Calculated properties

According to r2SCAN+rVV10, H$_{2}$S on an initially clean (010) face of NiSi, orthorhombic Pnma cell, shortest axis b (molecularly adsorbed at 0.89 per nm²) (remark: the thin slab distorts; the surface is metastable, as it has a lower form; at best metastable, as a reacted form is lower in r2SCAN+rVV10; a bond of the surface opens) has a shortest bond from adsorbate S to surface Ni of 2.17 Å and a largest change in S-H bond length on adsorption of 0.015 Å.
At the r2SCAN+rVV10 level, H$_{2}$S/Ni(100), clean surface (molecularly adsorbed at 1.04 per nm²) (remark: at best metastable, as a reacted form is lower in r2SCAN+rVV10) shows a shortest bond from adsorbate S to surface Ni of 2.14 Å and a largest change in S-H bond length on adsorption of 0.018 Å.